Calculated properties

| compound | case | functional | remark | result |
|---|---|---|---|---|
| dissociation of adsorbed MoO₂Br₂ into adsorbed MoOBr₂ and O on H-precovered Mo(110) (10.7 H atoms per nm²) | slab cell with a surface area of 1.12 nm² | r²SCAN+rVV10//rev-vdW-DF2 | the same calculation in rev-vdW-DF2 missed its lab check on clean surfaces' barriers; the layer rearranges into a higher form than its reference, and a lower one may exist | transition-state energy referenced to the vapor-phase reactant -4.44 eV; transition-state energy relative to that on the clean surface, both referenced to the gas phase 1.27 eV |
| reaction Rh(C2H4)2(acac)* → Rh(CH3C(O)CHC(CH2)O)(C2H4)2* + H* on Rh(111) | acac: acetylacetonate | RPBE//rev-vdW-DF2 | it probably has a faster way to split | transition-state energy referenced to the vapor-phase reactant 1.02 eV |